Simulation summary

r²SCAN with HSE06 band edges run on calcium scandate (Cmcm), Ca-on-Sc antisite defect (remark: further charges may be stable) finished: acceptor ionization energy (-/0) = 0.86 eV, (-/0) acceptor level below the conduction band = 3.63 eV
r2SCAN run on strontium osmium oxide (Sr3OsO6) (P-1), (010) face, terminated by O over Sr finished: work function φ = 3.75 eV
r²SCAN+rVV10 run on C14H11O4Rb (C2/c) finished: monolayer thickness excluding van der Waals radii = 13.88 Å, bulk interlayer spacing = 14.40 Å, nearest atom-pair distance across the interlayer gap = 2.36 Å
r2SCAN run on zirconium copper silicide (Zr2CuSi4) (Cmcm), (110) face, terminated by Zr over Si, Si and Cu finished: isotropic surface stress f (tensile positive) = 0.8 N/m